DFT results

According to HSE06, the C$_\text{N}$–C$_\text{N}$ pair in h-BN (P6$_3$/mmc) (at the measured lattice, charge -1, spin 1/2, about C2v symmetry, nucleus: B with 1 N at 1.47 Å and 2 C at 1.48 Å, 1.48 Å from the atom with the most spin) has a C$_Q$(¹¹B) of 3.99 MHz, an asymmetry parameter η of 0.52, a net unpaired spin inside the atomic Voronoi polyhedron of -0.038 electrons, a spin-up minus spin-down s occupation in the atom's PAW sphere of -0.006 electrons and a local p-channel spin population (PAW-sphere projection) of -0.034 electrons.